Calculated properties

With r²SCAN molecular dynamics, we obtain for one impact of a neutral 35 eV Ar atom on single-layer WSe₂ (normal incidence, aimed at a point 0.1 Å from the middle of the widest gap between the top atoms, trajectory passing 1.81 Å and 1.94 Å from two topmost Se atoms, slab at 0 K) (remark: not checked against measurements; one trajectory, not a mean) a kinetic energy of the transmitted Ar of 10.46 eV, a share of its energy that the transmitted Ar keeps of 29.9 %, an exit angle of the transmitted Ar (from the normal) of 0 degrees and a scattering angle of the transmitted Ar (from its incident direction) of 0 degrees.